A C atom (bonded to 3 Si at 1.85 to 1.86 Å; 0.0 Å from the defect's centre; 0.8 Å into the 4H-SiC from the interface) at a C dangling bond (backed by three Si) (charge 0; spin moment 1 μB; 0.8 Å into the 4H-SiC from the interface) in a stack of nitrided SiO2 on 4H-SiC(11-20) was studied in HSE06 (remark: one small model of the interface), where its intrinsic-atomic-orbital (IAO) charge of C (ground state) equals -0.86 e.